## rock salt-type GaN:Mg,Zr (8.33% Mg, 8.33% Zr, relative to all cations), relaxed lattice parameters and positions (zero stress), one Ga<sub>40</sub>Mg<sub>4</sub>Zr<sub>4</sub>N<sub>48</sub> SQS, no configurational averaging
DFT-PBEsol results
remark: the same calculation in HSE06 missed its lab check
theoretical E<sub>gap</sub> (counting any defect levels): 1.13 eV

## aqueous cleavage of the Si-O bond of SiF3-OSi(CH3)3 (a cluster model of a silylated oxide or low-k film) by HF with H3O⁺, 1 M pre-complexed etchant, +3 explicit H2O, associative route
ωB97M-V/C-PCM//B3LYP-D4 results
remark: this method missed its lab check; the change with temperature is unreliable
lg(k/s⁻¹) per bond from Eyring theory at 80 °C and c(preassociated etchant) = 1 mol/L: -0.8

## individual Ir atom on substrate-free graphene with an isolated C monovacancy
r2SCAN+rVV10 results
remark: not checked against measurements; leaving the opening costs more
activation energy for penetration of the sheet from the site where it lands: 3.51 eV

## MgCu4In (F-43m), (110) top surface, current along [1-10], single crystal with fully diffuse surfaces
r2SCAN + a Boltzmann size-effect model results
remark: not checked against measurements; its bulk resistivity comes from a calculation that missed its lab check
thin-film resistivity at 295 K and 5 nm thickness: 18.0 uOhm cm
thin-film resistivity at 295 K and 10 nm thickness: 13.4 uOhm cm
thin-film resistivity at 295 K and 20 nm thickness: 11.0 uOhm cm

## Ta2N (P-3m1), randomly placed Si atoms on Ta sites, 6.1 per 100 lattice sites, or 9% of the Ta sites
r2SCAN on PBEsol geometries results
remark: many defects may have changed form on relaxing; a cell changed shape, which a film might not allow
approximate relative contribution of tantalum to the PDOS at E<sub>F</sub>: 91 %
approximate relative contribution of nitrogen to the PDOS at E<sub>F</sub>: 7 %
approximate relative contribution of silicon to the PDOS at E<sub>F</sub>: 2 %

## a 6-atom Mn cluster on monolayer MoS2, lowest form found, unreacted with the surface
HSE06+D3(BJ)//r2SCAN+rVV10 results
remark: the same calculation in r2SCAN+rVV10 missed its lab check
cluster binding energy per atom vs. separated adatoms on the surface (positive = bound): 0.64 eV
E<sub>bind</sub> per atom, free-atom reference (positive = stable): 1.56 eV

## pristine wurtzite ZnO(10-10), ligand transfer O* + Hhfac → O-H* + hfac*, which hands hfac to a top Zn atom (originally bonded to 3 O), 1.34 nm² slab cell
ωB97M-V//r2SCAN+rVV10 results
remark: not checked against measurements; a higher saddle may lie on the way; a lower path may exist; the saddle covers only a later part of the step; the saddle covers only part of the step; the saddle may be that of another motion
backward reaction barrier: 0.27 eV

## the aqueous reaction HF + SiH2(OH)(SiH2OH) → SiH2F(OH) + SiH3(OH), undissociated molecules at 1 mol/L in pure water, no explicit solvent
r2SCAN-D4/SMD//B3LYP-D4 results
remark: checked against only a few measurements; the continuum hydrates HF too weakly
free energy of reaction ΔG<sub>r</sub> (T = 25 °C): -157.0 kJ/mol